With r²SCAN+rVV10, we obtain for SiH₂Cl₂/H(1 ML, fcc)/Ru(0001) (adsorbed as the whole molecule, 0.99 per square nanometre) a shortest non-bonded adsorbate Cl to surface Ru distance of 3.90 angstrom, a maximum change in Si–Cl bond length upon adsorption of 0.003 angstrom and a maximum change in Si–H bond length upon adsorption of 0.002 angstrom.